Simulation summary

Within PBE0-D3(BJ)/SMD//B3LYP-D4, Si-Si bond cleavage in Si(OH)3-SiH3 (a cluster model of silicon) by HF2⁻ in aqueous solution (6 additional explicit H₂O, etchant at 1 mol L⁻¹, associative reaction path) (remark: this method missed its lab check) is found to have a Gibbs energy change ΔG for forming the prereaction complex from the separated reactants at 25 °C of 6.3 kJ mol⁻¹, a Gibbs energy of activation Δ‡G for TS1 measured from the isolated reactants (formation of the Si-F bond, 25 °C) of 57.1 kJ mol⁻¹, a Gibbs energy of the addition intermediate at 25 °C measured from the isolated reactants of 43.0 kJ mol⁻¹, a relative Gibbs energy of TS2 at 25 °C (Si-Si bond cleavage and 2 H transfers, separated reactants = 0) of 61.7 kJ mol⁻¹ and a product-complex free energy at 25 °C, referenced to the free reactants of -92.0 kJ mol⁻¹.

the aqueous cleavage of the Si-C bond of Si(OH)3-CH2Cl (a cluster model of a low-k film, as made or after a plasma) by acid hydrolysis with H3O⁺ (3 additional explicit water molecules, 1 M etchant, direct pathway without adduct formation) was studied in PBE0-D3(BJ)/SMD//B3LYP-D4 (remark: this method missed its lab check; probably too high, as the hydronium must stay beside the bond), where its Gibbs energy change ΔG for forming the prereaction complex from the separated reactants at 25 °C equals 22.1 kJ mol⁻¹, its Gibbs energy of the transition state relative to the separated reactants (Si-O forms, Si-C breaks and 2 H transfers, 25 °C) equals 194.3 kJ/mol and its product-complex free energy at 25 °C, referenced to the free reactants equals -50.2 kJ mol⁻¹.

the aqueous cleavage of the Si-Cl bond of Si(SiH3)3-Cl (a cluster model of silicon after a halogen's etch) by H3PO4 (3 further explicit waters, etchant at 1 mol/L, associative path) was studied in PBE0-D3(BJ)/SMD//B3LYP-D4 (remark: this method missed its lab check), where its Gibbs energy change ΔG for forming the prereaction complex from the separated reactants at 25 °C equals 28.7 kJ mol⁻¹, its Gibbs energy of activation Δ‡G for TS1 measured from the isolated reactants (formation of the Si-O bond, 25 °C) equals 31.6 kJ mol⁻¹, its Gibbs energy of the addition intermediate at 25 °C measured from the isolated reactants equals 21.2 kJ mol⁻¹ and its product-complex free energy at 25 °C, referenced to the free reactants equals 13.0 kJ mol⁻¹.

Within ωB97M-V/C-PCM//B3LYP-D4, the aqueous cleavage of the Si-N bond of Si(NH2)2(OH)-NHSiH3 (a cluster model of silicon nitride) by water (helped by NH4⁺) (3 additional explicit H₂O, etchant at 1 mol L⁻¹, associative reaction path) (remark: this method missed its lab check) is found to have a Gibbs energy change ΔG for forming the prereaction complex from the separated reactants at 25 °C of 27.3 kJ mol⁻¹, a Gibbs free energy of the first transition state (Si-O bond formation and H transfer) relative to the separated reactants at 25 °C of 49.1 kJ mol⁻¹, a relative free energy ΔG of the adduct IM1 at 25 °C (separated reactants taken as zero) of -2.2 kJ mol⁻¹, a Gibbs free energy of the second transition state (H transfer) relative to the separated reactants at 25 °C of 29.6 kJ mol⁻¹, a relative free energy at 25 °C of the adduct formed as the second intermediate, with the sum of the isolated reactants set to zero of 5.5 kJ mol⁻¹ and a Gibbs free energy of the third intermediate (adduct) relative to the separated reactants at 25 °C of 21.5 kJ mol⁻¹.

Within PBE0-D3(BJ)/SMD//B3LYP-D4, the reaction of HF with SiF3–OGe(OH)3 (model compound for oxidized SiGe) that cleaves the Si–O linkage in aqueous solution (3 additional explicit H₂O, etchant at 1 mol L⁻¹, associative reaction path) (remark: this method missed its lab check) is found to have a Gibbs energy change ΔG for forming the prereaction complex from the separated reactants at 25 °C of 13.4 kJ mol⁻¹, a Gibbs energy of activation Δ‡G for TS1 measured from the isolated reactants (formation of the Si-F bond, 25 °C) of 31.9 kJ mol⁻¹, a relative free energy ΔG of the adduct IM1 at 25 °C (separated reactants taken as zero) of -6.7 kJ mol⁻¹, a G_rel of the second TS (H transfer and Si–O bond formation, 25 °C, zero at the isolated reactants) of 19.7 kJ mol⁻¹, a relative free energy at 25 °C of the adduct formed as the second intermediate, with the sum of the isolated reactants set to zero of 5.9 kJ mol⁻¹ and a free energy of the H-transfer transition state TS3 relative to the isolated reactants at 25 °C of 5.9 kJ mol⁻¹.

Within DLPNO-CCSD(T)/CBS//B3LYP-D4 plus ωB97M-V/SMD solvation, the aqueous cleavage of the Si-O bond of SiH2(OH)-OSiH3 (a cluster model of hydrogen silsesquioxane) by OH⁻ (3 further explicit waters, etchant at 1 mol/L, associative path) (remark: this method missed its lab check) is found to have a Gibbs energy change ΔG for forming the prereaction complex from the separated reactants at 25 °C of -15.6 kJ mol⁻¹, a free energy of TS1 with respect to the isolated reactants at 25 °C (Si–O formation with 2 H transfers) of 39.7 kJ mol⁻¹, a Gibbs energy of the addition intermediate at 25 °C measured from the isolated reactants of 7.3 kJ mol⁻¹, a G(TS2) − G(separated reactants) for the Si–O bond-breaking step at 25 °C of 21.9 kJ mol⁻¹ and a product-complex free energy at 25 °C, referenced to the free reactants of -10.3 kJ mol⁻¹.

Within PBE0-D3(BJ)/SMD//B3LYP-D4, H2PO4⁻-mediated Si–N bond breaking in the Si(OH)3-N(SiH3)2 cluster model of silicon nitride in water (3 additional explicit H₂O, etchant at 1 mol L⁻¹, associative reaction path) (remark: this method missed its lab check) is found to have a Gibbs energy change ΔG for forming the prereaction complex from the separated reactants at 25 °C of 1.8 kJ mol⁻¹, a Gibbs energy of activation Δ‡G for TS1 measured from the isolated reactants (formation of the Si-O bond, 25 °C) of 39.6 kJ mol⁻¹, a relative free energy ΔG of the adduct IM1 at 25 °C (separated reactants taken as zero) of 36.7 kJ mol⁻¹, a Gibbs free energy of the second transition state (H transfer) relative to the separated reactants at 25 °C of 62.1 kJ mol⁻¹, a relative free energy at 25 °C of the adduct formed as the second intermediate, with the sum of the isolated reactants set to zero of 26.7 kJ mol⁻¹ and a G_rel of the 3rd TS (Si-N bond-breaking step, T = 25 °C, zero at isolated reactants) of 28.4 kJ mol⁻¹.

H3O⁺-mediated Sn–O bond hydrolysis in Sn(OH)3–OSn(OH)3 (SnO2 cluster model) in aqueous solution (6 extra explicit H2O, [etchant] = 1 M, hydrolysis pathway) was studied in ωB97M-V/SMD//B3LYP-D4 (remark: this method missed its lab check; includes the metal's uptake of water; the metal may hold too few waters; forms with a further bridge, which can be much lower, were left out), where its Gibbs energy change ΔG for forming the prereaction complex from the separated reactants at 25 °C equals -92.6 kJ mol⁻¹, its G(TS) − ΣG(isolated reactants) for Sn–O bond cleavage at 25 °C equals -50.0 kJ mol⁻¹ and its product-complex free energy at 25 °C, referenced to the free reactants equals -50.3 kJ mol⁻¹.

the aqueous cleavage of the Si-O bond of SiH-O at a corner of the cage Si4O6, whose other corners bear H (a cluster model of hydrogen silsesquioxane) by acid hydrolysis with H3O⁺ (3 additional explicit H₂O, etchant at 1 mol L⁻¹, associative reaction path) was studied in LC-ωPBE-D3(BJ)/SMD//B3LYP-D4 (remark: this method missed its lab check; probably too high, as the hydronium must stay beside the bond), where its Gibbs energy change ΔG for forming the prereaction complex from the separated reactants at 25 °C equals 37.1 kJ mol⁻¹, its Gibbs energy of activation Δ‡G for TS1 measured from the isolated reactants (formation of the Si-O bond, 25 °C) equals 65.4 kJ mol⁻¹, its Gibbs energy of the addition intermediate at 25 °C measured from the isolated reactants equals 57.5 kJ mol⁻¹, its ΔG(separated reactants → TS2) for Si–O bond cleavage with 2 transfers of H at 25 °C equals 60.0 kJ mol⁻¹ and its product-complex free energy at 25 °C, referenced to the free reactants equals -21.1 kJ mol⁻¹.

the aqueous cleavage of the Sn-O bond of Sn(OH)3-OIn(OH)2(H2O) (a cluster model of an oxide of In, Ga, Zn or Sn, such as IGZO or ITO) by HF2⁻ (with 3 extra explicit water molecules and 1 M etchant, route where the new group first attaches to the metal) was studied in ωB97M-V/SMD//B3LYP-D4 (remark: this method missed its lab check; includes the metal's uptake of water; the metal may hold too few waters; forms with a further bridge, which can be much lower, were left out), where its Gibbs energy change ΔG for forming the prereaction complex from the separated reactants at 25 °C equals -68.4 kJ mol⁻¹, its Gibbs free energy of the first transition state (Sn-F bond formation and H transfer) relative to the separated reactants at 25 °C equals -59.7 kJ mol⁻¹, its ΔG of the first intermediate (bond unbroken, new non-aqua ligand on the metal) vs. separated reactants at 25 °C equals -111.3 kJ mol⁻¹, its ΔG of TS2 vs. separated reactants (Sn–F formation, 25 °C) equals -66.2 kJ mol⁻¹, its relative free energy of the bond-intact second intermediate bearing a new non-aqua ligand on the metal (25 °C, sum of isolated reactants set to zero) equals -132.6 kJ mol⁻¹ and its G_rel of the 3rd TS (Sn-O bond-breaking step, T = 25 °C, zero at isolated reactants) equals -78.5 kJ mol⁻¹.

Within PBE0-D3(BJ)/SMD//B3LYP-D4, OH⁻-mediated Si–N bond breaking in the SiF3-NHSi(OH)3 cluster model of silicon nitride in water (3 additional explicit H₂O, etchant at 1 mol L⁻¹, associative reaction path) (remark: this method missed its lab check) is found to have a Gibbs energy change ΔG for forming the prereaction complex from the separated reactants at 25 °C of -24.8 kJ mol⁻¹, a Gibbs free energy of the first transition state (Si-O bond formation and H transfer) relative to the separated reactants at 25 °C of -5.2 kJ mol⁻¹, a relative free energy ΔG of the adduct IM1 at 25 °C (separated reactants taken as zero) of -76.1 kJ mol⁻¹, a ΔG of TS2 vs. separated reactants (Si–O formation, 25 °C) of -16.8 kJ mol⁻¹, a relative free energy at 25 °C of the adduct formed as the second intermediate, with the sum of the isolated reactants set to zero of -18.3 kJ mol⁻¹ and a Gibbs free energy change at 25 °C from the separated reactants to the third transition state (2 H transfers) of -14.9 kJ mol⁻¹.

Within DLPNO-CCSD(T)/CBS//B3LYP-D4 plus ωB97M-V/SMD solvation, the rupture of the Si–Si bond in SiH2(SiH3)-SiH3 (a cluster representing silicon) on acid hydrolysis with H3O⁺ in aqueous medium (3 additional explicit water molecules, 1 M etchant, direct pathway without adduct formation) (remark: this method missed its lab check; probably too high, as the hydronium must stay beside the bond) is found to have a Gibbs energy change ΔG for forming the prereaction complex from the separated reactants at 25 °C of 38.2 kJ mol⁻¹, a Gibbs energy of activation Δ‡G at 25 °C referenced to the separated reactants (Si–O bond making, Si–Si bond breaking, 2 hydrogen transfers) of 193.4 kJ mol⁻¹ and a product-complex free energy at 25 °C, referenced to the free reactants of -10.7 kJ mol⁻¹.

aqueous Ge-O scission with F⁻ as the etching species (GeH2(SiH3)-OH cluster for SiGe) (3 additional explicit H₂O, etchant at 1 mol L⁻¹, associative reaction path) was studied in DLPNO-CCSD(T)/CBS//B3LYP-D4 plus ωB97M-V/SMD solvation (remark: this method missed its lab check), where its Gibbs energy change ΔG for forming the prereaction complex from the separated reactants at 25 °C equals 30.8 kJ mol⁻¹, its relative free energy ΔG of the adduct IM1 at 25 °C (separated reactants taken as zero) equals 54.9 kJ mol⁻¹, its Gibbs free energy of the second transition state (H transfer) relative to the separated reactants at 25 °C equals 83.0 kJ mol⁻¹, its relative free energy at 25 °C of the adduct formed as the second intermediate, with the sum of the isolated reactants set to zero equals 81.4 kJ mol⁻¹ and its product-complex free energy at 25 °C, referenced to the free reactants equals 55.4 kJ mol⁻¹.

Within LC-ωPBE-D3(BJ)/SMD//B3LYP-D4, HCl-mediated In–Sb bond scission in the InSb model cluster InCl2(H2O)-SbH2 in water (3 extra explicit H2O, [preassociated etchant] = 1 M, via initial coordination of the entering group to the metal) (remark: this method missed its lab check; includes the metal's uptake of water; the metal may hold too few waters) is found to have a Gibbs energy change ΔG for forming the prereaction complex from the separated reactants at 25 °C of 9.7 kJ mol⁻¹, a Gibbs energy of activation Δ‡G for TS1 measured from the isolated reactants (formation of the In-Cl bond, 25 °C) of 28.1 kJ mol⁻¹, a ΔG of the first intermediate (bond unbroken, new non-aqua ligand on the metal) vs. separated reactants at 25 °C of -14.0 kJ mol⁻¹, a Gibbs energy ΔG at 25 °C of transition state 2 (2 hydrogen transfers) referenced to infinitely separated reactants of 49.5 kJ mol⁻¹, a relative free energy of the bond-intact second intermediate bearing a new non-aqua ligand on the metal (25 °C, sum of isolated reactants set to zero) of 1.2 kJ mol⁻¹ and a product-complex free energy at 25 °C, referenced to the free reactants of -6.0 kJ mol⁻¹.

Within PBE0-D3(BJ)/SMD//B3LYP-D4, the aqueous cleavage of the Ge-S bond of Ge(OH)3-SGeH3 (a cluster model of sulfur-passivated germanium) by HF (3 additional explicit H₂O, etchant at 1 mol L⁻¹, associative reaction path) (remark: this method missed its lab check) is found to have a Gibbs energy change ΔG for forming the prereaction complex from the separated reactants at 25 °C of 22.7 kJ mol⁻¹, a Gibbs energy of activation Δ‡G for TS1 measured from the isolated reactants (formation of the Ge-F bond, 25 °C) of 68.5 kJ mol⁻¹, a Gibbs energy of the addition intermediate at 25 °C measured from the isolated reactants of 17.5 kJ mol⁻¹, a ΔG(separated reactants → TS2) for Ge–S bond cleavage with 2 transfers of H at 25 °C of 77.9 kJ mol⁻¹ and a product-complex free energy at 25 °C, referenced to the free reactants of 34.8 kJ mol⁻¹.

the aqueous scission of the germanium–silicon bond in GeH2(SiH3)-SiH3 (a molecular model for SiGe) by HF in the presence of H3O⁺ (extra explicit H2O: 3, etchant: 1 mol/L, preassociated, pathway: direct, no adduct) was studied in r2SCAN-D4/SMD//B3LYP-D4 (remark: this method missed its lab check), where its Gibbs energy change ΔG for forming the prereaction complex from the separated reactants at 25 °C equals 32.3 kJ mol⁻¹, its G_rel(TS1) for Ge-F formation, Ge-Si scission and H transfer (T = 25 °C, separated reactants = 0) equals 243.1 kJ mol⁻¹, its intermediate free energy referenced to the free reactants (bond broken, entering group bonded to the centre, 25 °C) equals 242.4 kJ mol⁻¹, its Gibbs free energy of the second transition state (H transfer) relative to the separated reactants at 25 °C equals 244.3 kJ mol⁻¹ and its product-complex free energy at 25 °C, referenced to the free reactants equals 26.2 kJ mol⁻¹.

aqueous-phase rupture of the Sn–O linkage by HBr in a tin-oxo photoresist modeled as the cluster Sn(CH3)(OH)2-OSn(OH)2CH3 (3 extra explicit H2O, [preassociated etchant] = 1 M, via initial coordination of the entering group to the metal) was studied in ωB97M-V/C-PCM//B3LYP-D4 (remark: this method missed its lab check; includes the metal's uptake of water; the metal may hold too few waters; forms with a further bridge, which can be much lower, were left out), where its Gibbs energy change ΔG for forming the prereaction complex from the separated reactants at 25 °C equals -49.7 kJ mol⁻¹, its Gibbs energy of activation Δ‡G for TS1 measured from the isolated reactants (formation of the Sn-Br bond, 25 °C) equals -29.6 kJ mol⁻¹, its ΔG of the intermediate vs. separated reactants (bond intact, new ligand other than H2O on the metal, 25 °C) equals -80.3 kJ mol⁻¹ and its product-complex free energy at 25 °C, referenced to the free reactants equals -48.3 kJ mol⁻¹.

Within PBE0-D3(BJ)/SMD//B3LYP-D4, Si–C scission (cluster: Si(OH)3-CH3, model for: low-k OSG, etchant: aq. OH⁻) (3 additional explicit H₂O, etchant at 1 mol L⁻¹, associative reaction path) (remark: this method missed its lab check) is found to have a Gibbs energy change ΔG for forming the prereaction complex from the separated reactants at 25 °C of 0.1 kJ mol⁻¹, a Gibbs energy of activation Δ‡G for TS1 measured from the isolated reactants (formation of the Si-O bond, 25 °C) of 56.5 kJ mol⁻¹, a Gibbs energy of the addition intermediate at 25 °C measured from the isolated reactants of 44.0 kJ mol⁻¹, a G(TS2) − ΣG(isolated reactants) for Si–C bond breaking with H transfer at 25 °C of 127.6 kJ mol⁻¹ and a product-complex free energy at 25 °C, referenced to the free reactants of -93.5 kJ mol⁻¹.

Si-Si bond cleavage in SiH2(OH)-Si(SiH3)3 (a cluster model of silicon) by HF2⁻ in aqueous solution (3 additional explicit H₂O, etchant at 1 mol L⁻¹, associative reaction path) was studied in r2SCAN-D4/SMD//B3LYP-D4 (remark: this method missed its lab check), where its Gibbs energy change ΔG for forming the prereaction complex from the separated reactants at 25 °C equals 12.1 kJ mol⁻¹, its free energy of TS1 with respect to the isolated reactants at 25 °C (Si–F formation with 2 H transfers) equals 42.8 kJ mol⁻¹, its relative free energy ΔG of the adduct IM1 at 25 °C (separated reactants taken as zero) equals 27.0 kJ mol⁻¹, its ΔG(separated reactants → TS2) for Si–Si bond cleavage at 25 °C equals 29.2 kJ mol⁻¹, its relative free energy of the bond-cleaved second intermediate bearing a new group on its center (25 °C, sum of isolated reactants set to zero) equals 10.6 kJ mol⁻¹ and its free energy of the H-transfer transition state TS3 relative to the isolated reactants at 25 °C equals 15.4 kJ mol⁻¹.

the aqueous cleavage of the Si-O bond of C8H24O4Si4 (SMILES C[Si]1(C)O[Si](C)(C)O[Si:1](C)(C)[O:2][Si](C)(C)O1, between its mapped atoms) by acid hydrolysis with H3O⁺ (3 additional explicit H₂O, etchant at 1 mol L⁻¹, associative reaction path) was studied in ωB97M-V/C-PCM//B3LYP-D4 (remark: this method missed its lab check; probably too high, as the hydronium must stay beside the bond), where its Gibbs energy change ΔG for forming the prereaction complex from the separated reactants at 25 °C equals 34.6 kJ mol⁻¹, its Gibbs energy of the addition intermediate at 25 °C measured from the isolated reactants equals 93.7 kJ mol⁻¹, its G_rel of transition state 2 (H transfer and Si–O bond rupture, 25 °C, zero at the isolated reactants) equals 99.5 kJ mol⁻¹ and its product-complex free energy at 25 °C, referenced to the free reactants equals 49.2 kJ mol⁻¹.

Within PBE0-D3(BJ)/SMD//B3LYP-D4, the aqueous cleavage of the Si-O bond of Si(OSiH3)2(OH)-OSiH3 (a cluster model of SiO2) by NH2O⁻ (3 further explicit waters, etchant at 1 mol/L, associative path) (remark: this method missed its lab check) is found to have a Gibbs energy change ΔG for forming the prereaction complex from the separated reactants at 25 °C of -26.3 kJ mol⁻¹, a free energy of TS1 with respect to the isolated reactants at 25 °C (Si–O formation with 2 H transfers) of 36.4 kJ mol⁻¹, a relative free energy ΔG of the adduct IM1 at 25 °C (separated reactants taken as zero) of -1.5 kJ mol⁻¹, a ΔG of TS2 vs. separated reactants (Si–O formation, 25 °C) of 49.6 kJ mol⁻¹, a relative free energy at 25 °C of the adduct formed as the second intermediate, with the sum of the isolated reactants set to zero of 37.3 kJ mol⁻¹ and a Gibbs free energy of TS3 (Si-O bond cleavage and H transfer) relative to the separated reactants at 25 °C of 38.6 kJ mol⁻¹.

Within PBE0-D3(BJ)/SMD//B3LYP-D4, Si-Si oxidation in the Si(SiH3)2(OH)-SiH3 silicon cluster model by H2O2(aq) (1 further explicit water, etchant at 1 mol/L, multistep oxidation) (remark: this method missed its lab check) is found to have a Gibbs energy change ΔG for forming the prereaction complex from the separated reactants at 25 °C of 26.5 kJ mol⁻¹, a free energy of TS1 with respect to the isolated reactants at 25 °C (Si–O formation with 2 H transfers) of 116.2 kJ mol⁻¹, a Gibbs energy of the addition intermediate at 25 °C measured from the isolated reactants of 101.9 kJ mol⁻¹, a free energy of the second transition state (formation of the Si-O bond, cleavage of the Si-Si and O-O bonds and 2 hydrogen transfers) with respect to the isolated reactants at 25 °C of 112.3 kJ mol⁻¹ and a product-complex free energy at 25 °C, referenced to the free reactants of -476.2 kJ mol⁻¹.

Within ωB97M-V/SMD//B3LYP-D4, Si-N bond breaking by H2O (HF-assisted, aqueous, Si3N4 cluster model Si(NHSiH3)2(OH)-NHSiH3) (3 additional explicit H₂O, etchant at 1 mol L⁻¹, associative reaction path) (remark: this method missed its lab check) is found to have a Gibbs energy change ΔG for forming the prereaction complex from the separated reactants at 25 °C of 24.9 kJ mol⁻¹, a Gibbs energy of activation Δ‡G for TS1 measured from the isolated reactants (formation of the Si-O bond, 25 °C) of 61.4 kJ mol⁻¹, a Gibbs energy of the addition intermediate at 25 °C measured from the isolated reactants of 50.1 kJ mol⁻¹ and a product-complex free energy at 25 °C, referenced to the free reactants of -23.5 kJ mol⁻¹.

the aqueous etch step in which H2O, aided by ethylenediamine (en), breaks the Si-O bond of the SiO2 model cluster SiF3-OSi(OH)3 (3 additional explicit H₂O, etchant at 1 mol L⁻¹, associative reaction path) was studied in ωB97M-V/SMD//B3LYP-D4 (remark: this method missed its lab check), where its Gibbs energy change ΔG for forming the prereaction complex from the separated reactants at 25 °C equals -7.2 kJ mol⁻¹, its Gibbs energy of activation Δ‡G for TS1 measured from the isolated reactants (formation of the Si-O bond, 25 °C) equals 4.2 kJ mol⁻¹, its relative free energy ΔG of the adduct IM1 at 25 °C (separated reactants taken as zero) equals -10.1 kJ mol⁻¹, its Gibbs energy ΔG at 25 °C of transition state 2 (2 hydrogen transfers) referenced to infinitely separated reactants equals -1.0 kJ mol⁻¹, its relative free energy at 25 °C of the adduct formed as the second intermediate, with the sum of the isolated reactants set to zero equals -65.6 kJ mol⁻¹ and its third transition-state free energy at 25 °C for silicon–oxygen bond formation with hydrogen transfer, referenced to infinitely separated reactants equals -29.4 kJ mol⁻¹.

Within r2SCAN-D4/SMD//B3LYP-D4, the aqueous oxidation of the Si-Si bond of Si(OH)3-SiH3 (a cluster model of silicon) by H2O2 with F⁻ (3 further explicit waters, etchant at 1 mol/L, its parts already together, multistep oxidation) (remark: this method missed its lab check) is found to have a Gibbs energy change ΔG for forming the prereaction complex from the separated reactants at 25 °C of -3.2 kJ mol⁻¹, a free energy of TS1 with respect to the isolated reactants at 25 °C (Si–O formation with 2 H transfers) of 45.0 kJ mol⁻¹, a Gibbs energy of the addition intermediate at 25 °C measured from the isolated reactants of 39.9 kJ mol⁻¹, a relative Gibbs energy of TS2 at 25 °C (forming Si-O, breaking Si-Si and O-O, transferring H, separated reactants = 0) of 38.4 kJ mol⁻¹ and a product-complex free energy at 25 °C, referenced to the free reactants of -541.4 kJ mol⁻¹.

Within PBE0-D3(BJ)/SMD//B3LYP-D4, the wet-etch reaction in which aqueous F⁻ breaks the Si-H bond of a SiH2(GeH3)-H cluster modeling SiGe (3 additional explicit H₂O, etchant at 1 mol L⁻¹, associative reaction path) (remark: this method missed its lab check) is found to have a Gibbs energy change ΔG for forming the prereaction complex from the separated reactants at 25 °C of 34.3 kJ mol⁻¹, a Gibbs energy of activation Δ‡G for TS1 measured from the isolated reactants (formation of the Si-F bond, 25 °C) of 57.4 kJ mol⁻¹, a Gibbs energy of the addition intermediate at 25 °C measured from the isolated reactants of 48.3 kJ mol⁻¹, a ΔG_TS2 (Si-H breaking + H transfer, T = 25 °C, relative to the free reactants) of 108.7 kJ mol⁻¹ and a product-complex free energy at 25 °C, referenced to the free reactants of -10.9 kJ mol⁻¹.

the reaction in which HF, acting with HCl, splits the Si–O bond of Si(OSiH3)2(CH3)–OSiH3 (a cluster model of a low-dielectric-constant organosilicate) in water (3 extra explicit H2O, [preassociated etchant] = 1 M, associative mechanism) was studied in PBE0-D3(BJ)/SMD//B3LYP-D4 (remark: this method missed its lab check), where its Gibbs energy change ΔG for forming the prereaction complex from the separated reactants at 25 °C equals 28.4 kJ mol⁻¹, its free energy of TS1 with respect to the isolated reactants at 25 °C (Si–F formation with 3 H transfers) equals 85.5 kJ mol⁻¹, its relative free energy ΔG of the adduct IM1 at 25 °C (separated reactants taken as zero) equals 64.3 kJ mol⁻¹, its relative free energy at 25 °C of the adduct formed as the second intermediate, with the sum of the isolated reactants set to zero equals 65.6 kJ mol⁻¹ and its product-complex free energy at 25 °C, referenced to the free reactants equals 22.8 kJ mol⁻¹.

the aqueous cleavage of the Si-O bond of Si(OH)3-OZr(OH)3 (a cluster model of a silicate of Zr) by H3PO4 (3 further explicit waters, etchant at 1 mol/L, associative path) was studied in ωB97M-V/SMD//B3LYP-D4 (remark: this method missed its lab check; includes the metal's uptake of water; the metal may hold too few waters; forms with a further bridge, which can be much lower, were left out), where its Gibbs energy change ΔG for forming the prereaction complex from the separated reactants at 25 °C equals -62.3 kJ mol⁻¹, its Gibbs energy of activation Δ‡G for TS1 measured from the isolated reactants (formation of the Si-O bond, 25 °C) equals -5.6 kJ mol⁻¹, its Gibbs energy of the addition intermediate at 25 °C measured from the isolated reactants equals -6.5 kJ mol⁻¹, its G(TS2) − G(separated reactants) for the Si–O bond-breaking step at 25 °C equals 6.4 kJ mol⁻¹ and its product-complex free energy at 25 °C, referenced to the free reactants equals -23.5 kJ mol⁻¹.

the [B(OH)3-OSiH3]⁻ + OH⁻ reaction (B–O bond cleavage, aqueous, cluster model of borosilicate glass) (1 M etchant, +3 explicit H2O, dissociative route) was studied in r2SCAN-D4/SMD//B3LYP-D4 (remark: this method missed its lab check; continuum solvation is poor at so high a charge), where its Gibbs energy change ΔG for forming the prereaction complex from the separated reactants at 25 °C equals 27.2 kJ mol⁻¹, its Gibbs energy of the first transition state relative to the separated reactants (B-O breaks, 25 °C) equals 45.8 kJ/mol, its G_INT − ΣG(isolated reactants) at 25 °C for the bond-broken intermediate with the vacated site unoccupied equals 12.6 kJ mol⁻¹, its ΔG of TS2 vs. separated reactants (B–O formation, 25 °C) equals 45.2 kJ mol⁻¹ and its product-complex free energy at 25 °C, referenced to the free reactants equals 1.8 kJ mol⁻¹.

NH4⁺-assisted Ge–Si cleavage by aqueous HF2⁻ in the Ge(SiH3)(OH)2-SiH3 model of SiGe (3 extra explicit H2O, [preassociated etchant] = 1 M, associative mechanism) was studied in LC-ωPBE-D3(BJ)/SMD//B3LYP-D4 (remark: this method missed its lab check), where its Gibbs energy change ΔG for forming the prereaction complex from the separated reactants at 25 °C equals 18.3 kJ mol⁻¹, its Gibbs energy of activation Δ‡G for TS1 measured from the isolated reactants (formation of the Ge-F bond, 25 °C) equals 49.7 kJ mol⁻¹, its relative free energy ΔG of the adduct IM1 at 25 °C (separated reactants taken as zero) equals 34.5 kJ mol⁻¹, its G(TS2) − G(separated reactants) for the Ge–Si bond-breaking step at 25 °C equals 148.1 kJ mol⁻¹, its relative free energy of the bond-cleaved second intermediate bearing a new group on its center (25 °C, sum of isolated reactants set to zero) equals 146.3 kJ mol⁻¹ and its free energy of the H-transfer transition state TS3 relative to the isolated reactants at 25 °C equals 144.3 kJ mol⁻¹.

Si-Ge bond oxidation in SiGe (modeled as a SiH2F-GeH3 cluster) by peracetic acid (PAA) in aqueous solution (multistep oxidation in 1 M etchant with 3 extra explicit solvent waters) was studied in PBE0-D3(BJ)/SMD//B3LYP-D4 (remark: this method missed its lab check), where its Gibbs energy change ΔG for forming the prereaction complex from the separated reactants at 25 °C equals 25.8 kJ mol⁻¹, its Gibbs energy of the addition intermediate at 25 °C measured from the isolated reactants equals 35.3 kJ mol⁻¹, its Gibbs energy of the second transition state relative to the separated reactants (Si-O forms, Ge-O forms, Si-Ge breaks and O-O breaks, 25 °C) equals 59.1 kJ/mol and its product-complex free energy at 25 °C, referenced to the free reactants equals -428.8 kJ mol⁻¹.

the aqueous oxidation of the In-P bond of In(OH)2(H2O)-PH2 (a cluster model of InP) by H2O2 with H3O⁺ (3 further explicit waters, etchant at 1 mol/L, its parts already together, multistep oxidation) was studied in PBE0-D3(BJ)/SMD//B3LYP-D4 (remark: this method missed its lab check; includes the metal's uptake of water; the metal may hold too few waters), where its Gibbs energy change ΔG for forming the prereaction complex from the separated reactants at 25 °C equals -60.9 kJ mol⁻¹, its Gibbs energy of the first transition state relative to the separated reactants (P-O forms, O-O breaks and 2 H transfers, 25 °C) equals 34.0 kJ/mol, its Gibbs energy of the first intermediate relative to the separated reactants (with the bond whole and no new group other than water on the metal after the oxidant has split, 25 °C) equals -356.1 kJ/mol, its Gibbs energy of the second intermediate relative to the separated reactants (with the bond whole and a new group other than water on the metal after the oxidant has split, 25 °C) equals -358.1 kJ/mol, its ΔG(TS3, In–O formation) vs. separated reactants at 25 °C equals -336.9 kJ mol⁻¹ and its Gibbs energy of the third intermediate relative to the separated reactants (with the bond whole and a new group other than water on the metal after the oxidant has split, 25 °C) equals -352.3 kJ/mol.